DFT results

Crystal; Symmetry; Functional; Formation energy [eV per atom]
InZr2S3; P-6m2, No. 187; r²SCAN; -1.46